Calculated properties

| crystal | space group | case | functional | remark | result |
|---|---|---|---|---|---|
| TaSn2PtS8 | P2/m | -0.5% biaxial strain in the (001) plane | r2SCAN+rVV10 | - | energy relative to the unstrained cell 0.560 meV/atom; mean in-plane stress, positive in tension -0.858 GPa |
| AgCuHgSnTe$_{4}$ | I$\bar{4}$ | (001) biaxial strain, ε = +1.5% | SevenNet-0 (machine-learned potential) | - | energy relative to the unstrained cell 2.129 meV/atom; mean in-plane stress, positive in tension 0.696 GPa |
| Ca$_{6}$Eu | R$\bar{3}$ | (0001) biaxial strain, ε = +1.2% | PET-OMat-S (machine-learned potential) | - | energy relative to the unstrained cell 1.400 meV/atom; mean in-plane stress, positive in tension 0.436 GPa |
| perovskite lanthanum titanium trioxide | Pnma | uniaxially strained by -0.8% along [001] | PET-OMAD-S (machine-learned potential) | - | energy relative to the unstrained cell 0.338 meV/atom; uniaxial stress, positive in tension -1.135 GPa |
| Fe$_{2}$MnNi | P4/mmm | +1.6% (001) biaxial strain, out-of-plane dimension fixed | MEAM (force field) | - | energy relative to the unstrained cell 6.261 meV/atom; mean in-plane stress, positive in tension 5.103 GPa |
| FePdS$_{2}$ | P$\bar{6}$m2 | uniaxially strained by -2% along [0001] | DFT-LDA | doubtful | energy relative to the unstrained cell 8.134 meV/atom; uniaxial stress, positive in tension -9.458 GPa |
| CsCl-type iron monosilicide | - | -1.5% strain along [001], no Poisson relaxation | PET-OMAD-S (machine-learned potential) | - | energy relative to the unstrained cell 2.815 meV/atom; uniaxial stress, positive in tension -6.059 GPa |
| NbRu$_{3}$Si$_{2}$V | R3m | (0001) biaxial strain, ε = +2% | SevenNet-0 (machine-learned potential) | - | energy relative to the unstrained cell 8.242 meV/atom; mean in-plane stress, positive in tension 3.902 GPa |
| O$_{5}$Pr$_{2}$S$_{2}$Zr$_{2}$ | I4/mmm | (001) biaxial strain, ε = +1.5% | PET-OMat-S (machine-learned potential) | - | energy relative to the unstrained cell 4.777 meV/atom; mean in-plane stress, positive in tension 2.823 GPa |
| CsS$_{2}$Tm | R$\bar{3}$m | +2% (0001) biaxial strain, out-of-plane dimension fixed | SevenNet-l3i5 (machine-learned potential) | - | energy relative to the unstrained cell 6.919 meV/atom; mean in-plane stress, positive in tension 1.864 GPa |
| O$_{6}$Pb$_{2}$RuTa | P4/mmm | (110) biaxial strain, ε = -2% | PET-OMat-S (machine-learned potential) | - | energy relative to the unstrained cell 9.060 meV/atom; mean in-plane stress, positive in tension -5.617 GPa |
| La$_{2}$NaO$_{6}$Ta | P2$_{1}$/c | (100) biaxial strain, ε = +0.8% | r²SCAN | - | energy relative to the unstrained cell 0.997 meV/atom; mean in-plane stress, positive in tension 1.598 GPa |
| In3Al3P2As4 | P3m1 | -0.75% biaxial strain in the (0001) plane | SevenNet-l3i5 (machine-learned potential) | - | energy relative to the unstrained cell 1.074 meV/atom; mean in-plane stress, positive in tension -0.905 GPa |
| AlIn$_{2}$Sb$_{3}$ | I4/mmm | uniaxially strained by +3% along [110] | MACE-MPA-0 (machine-learned potential) | - | energy relative to the unstrained cell 6.973 meV/atom; uniaxial stress, positive in tension 2.596 GPa |
| Cs2AgBiBr6 | Fm-3m | +2% biaxial strain in the (111) plane | TPSS | - | energy relative to the unstrained cell 2.327 meV/atom; mean in-plane stress, positive in tension 0.509 GPa |
| SnYZn | P6$_{3}$/mmc | (0001) biaxial strain, ε = +1% | r²SCAN | doubtful | energy relative to the unstrained cell 1.871 meV/atom |